Computed values

Task: estimate the DFT-HSE06 result for Br substituting for I in SrCaPI in R3m (25% Br).
Answer: computed maximum bandgap in the neighbourhood of the Fermi energy 2.402 eV and computed ε(lowest unoccupied) − ε(highest occupied) 2.402 eV

Task: estimate the DFT-HSE06 result for Ga<sub>Co</sub> (site 2 of 2) in alpha-dicobalt silicide (sublattice concentration 1/16) (remark: doubtful: the cell isn't fully relaxed).
Answer: electronic DOS in a window of about ±0.4 eV centered on the Fermi energy 0.204 states/eV per atom, spin polarization ratio near the Fermi energy 10.57 %, total spin magnetic moment of the cell 14.94 μB and largest atomic spin magnetic moment 1.567 μB

Q: What does PET-OMat-S (machine-learned potential) give for ordered Ba<sub>0.5</sub>Sr<sub>1.5</sub>Zn in P4mm?
A: The E<sub>f</sub> is -0.14 eV/atom.

Q: What does DFT-r2SCAN give for the (11-20) face of SrPtWO<sub>6</sub> in P312 (5.2 Å thick film) (remark: doubtful: a missing or small moment may come from starting with too little spin, or none)?
A: The valence band maximum below the vacuum level is 6.03 eV.

Task: estimate the r2SCAN+SOC result for Ta<sub>Zr</sub> (q = 0) in Zr<sub>4</sub>TaN<sub>4</sub> in I4/m (36-atom supercell, referenced to the pure elements) (remark: doubtful: it includes the strain energy of another functional's geometry).
Answer: defect formation enthalpy ΔH<sub>f</sub> 1.50 eV

Q: What does rVV10 give for P<sub>S</sub> in InGaSSe in C2/m (sublattice concentration 1/6)?
A: The energy of substitution is 1.86 eV.

Task: estimate the DFT (LDA) result for the (001) face of ZrWSi in Pnma (8.2 Å thick film) (remark: doubtful: it includes the strain energy of another functional's geometry).
Answer: specific surface energy 2.79 J m-2

Task: estimate the DFT-HSE06 result for Au<sub>Al</sub> in aluminum diboride in P6/mmm (12.5% Au doping).
Answer: electronic DOS in a window of about ±0.4 eV centered on the Fermi energy 0.130 states/eV per atom

Q: What does DFT-HSE06 give for the (100) face of ordered Ga<sub>0.4</sub>Al<sub>0.6</sub>Sb in I-4m2 (8.7 Å thick film)?
A: The conduction band minimum below the vacuum level is 3.88 eV.

Task: estimate the HSE03 result for Ta<sub>2</sub>NbW<sub>5</sub>Ge<sub>2</sub>Si<sub>14</sub> in Amm2 (small pair separation).
Answer: electronic DOS in a window of about ±0.4 eV centered on the Fermi energy 0.203 states/eV per atom

Task: estimate the r2SCAN+rVV10 result for the (100) face of CrRu<sub>2</sub> in Pnma (10.3 Å thick film).
Answer: work function Φ 4.51 eV

Q: What does DFT-PBEsol give for a (100) film of SrIr2Si2 (about 8 Å thick (on the ordered crystal's own axes))?
A: The work function Φ is 3.82 eV.

Task: estimate the PET-OMat-S (machine-learned potential) result for Pb substituting for In (14-fold site) in ZrTiPd2Cu2In2 in P-4m2 (1 in 8).
Answer: energy of substitution 0.77 eV

Q: What does DFT-PBEsol give for Ti<sub>2</sub>MoCoIr<sub>2</sub>Si<sub>3</sub> in Amm2?
A: The electronic DOS in a window of about ±0.4 eV centered on the Fermi energy is 0.743 states/eV per atom and the formation energy referenced to the Amm2 phases of Ti<sub>2</sub>MoCo<sub>3</sub>Si<sub>3</sub> and Ti<sub>2</sub>MoIr<sub>3</sub>Si<sub>3</sub> is -3.777 meV/atom.

Q: What does optB86b-vdW give for a neutral Rh vacancy (site 1 of 3) in Sr2Rh4InAs3 in P-4m2 (30-atom cell)?
A: The electronic DOS in a window of about ±0.4 eV centered on the Fermi energy is 0.583 states/eV per atom.

Q: What does evGW@r2SCAN give for Cd<sub>Zn</sub> in CuZnGaSe<sub>3</sub> in Cm (sublattice concentration 1/6)?
A: The computed maximum bandgap in the neighbourhood of the Fermi energy is 0.693 eV and the computed ε(lowest unoccupied) − ε(highest occupied) is 0.693 eV.

Q: What does DFT-HSE06 give for Ga<sub>4</sub>TiO<sub>8</sub> in P-1?
A: The computed maximum bandgap in the neighbourhood of the Fermi energy is 4.230 eV and the computed ε(lowest unoccupied) − ε(highest occupied) is 4.230 eV.

Q: What does SCAN+rVV10 give for Cs<sub>3</sub>H<sub>2</sub>F in Immm?
A: The atomic volume is 29.2 Å³/atom.

Task: estimate the DFT-PBEsol result for Ca<sub>Sc</sub> (q = 0) in CaSc<sub>2</sub>In<sub>9</sub> in P4/mmm (24-site supercell).
Answer: electronic DOS in a window of about ±0.4 eV centered on the Fermi energy 0.462 states/eV per atom

Task: estimate the DFT-PBEsol result for La2Pd4GaAl3 in C222.
Answer: electronic DOS in a window of about ±0.4 eV centered on the Fermi energy 0.669 states/eV per atom

Task: estimate the DFT-PBEsol result for the (010) surface of Fe4ZnGa in C2/m (8.1 Å film).
Answer: electronic DOS in a window of about ±0.2 eV centered on the Fermi energy 0.712 states/eV per atom, spin polarization ratio near the Fermi energy -21.25 % and largest atomic spin magnetic moment 2.519 μB

Q: What does PBEsol+SOC give for ZrTaCoNi<sub>3</sub> in R3m?
A: The formation energy referenced to the F-43m phases of ZrTaCo<sub>4</sub> and ZrTaNi<sub>4</sub> is -4.016 meV/atom.

Task: estimate the DFT-r2SCAN result for ordered Sn<sub>0.5</sub>Si<sub>0.5</sub>N in Ima2.
Answer: relative permittivity ε<sub>r</sub> (electronic contribution, averaged over directions) 8.925 and n<sub>avg</sub> (long-wavelength limit, mean over directions) 2.987

Q: What does DFT-PBEsol give for Hf<sub>Ca</sub> (site 1 of 3) in Ca<sub>6</sub>Si<sub>2</sub>O in P2<sub>1</sub>/c (sublattice concentration 1/24) (remark: doubtful: the moment doesn't fit the electron count, so bands are partly filled on this k-mesh)?
A: The total spin magnetic moment of the cell is 0.604 μB and the largest atomic spin magnetic moment is 0.087 μB.

Task: estimate the HISS+SOC result for the (100) face of ZrIrSi in Pnma (13.0 Å thick film) (remark: doubtful: it includes the strain energy of another functional's geometry).
Answer: specific surface energy 2.79 J m-2

Q: What does r2SCAN+SOC give for the (110) surface of Y4AuAl3 in P4/mmm (5.0 Å film)?
A: The work function Φ is 3.14 eV.

Task: estimate the DFT-HSE06 result for the (100) face of nickel bismuthide in Cmcm (9.2 Å thick film) (remark: doubtful).
Answer: work function Φ 4.47 eV

Task: estimate the r2SCAN+SOC result for Ti<sub>V</sub> (q = 0) (site 4 of 4) in Ti<sub>2</sub>V<sub>8</sub>GeSi<sub>5</sub> in P1 (32-site supercell).
Answer: electronic DOS in a window of about ±0.4 eV centered on the Fermi energy 0.749 states/eV per atom

Task: estimate the DFT-r2SCAN result for the (110) face of TiCo<sub>2</sub>Sn in P4/mmm (8.7 Å thick film) (remark: doubtful).
Answer: magnetic moment 0.39 Bohr magnetons per atom

Task: estimate the r2SCAN+rVV10 result for Mn substituting for Cr (site 1 of 2) in CaCr2HfO6 in R3 (1 in 8) (remark: doubtful: it includes the strain energy of another functional's geometry).
Answer: energy of substitution 1.11 eV

Task: estimate the DFT-r2SCAN result for Cr<sub>2</sub>Ir<sub>3</sub>Rh<sub>9</sub>Pd<sub>2</sub> in Fmm2.
Answer: electronic DOS in a window of about ±0.4 eV centered on the Fermi energy 1.041 states/eV per atom, spin polarization ratio near the Fermi energy 19.75 %, largest atomic spin magnetic moment 2.629 μB and formation energy referenced to the P4/mmm phases of CrRh<sub>6</sub>Pd and CrIr<sub>6</sub>Pd -5.713 meV/atom

Task: estimate the DFT-HSE06 result for Te<sub>S</sub> in Cu<sub>3</sub>AsS<sub>4</sub> in P-43m (sublattice concentration 1/16) (remark: doubtful: it includes the strain energy of another functional's geometry).
Answer: energy of substitution 0.74 eV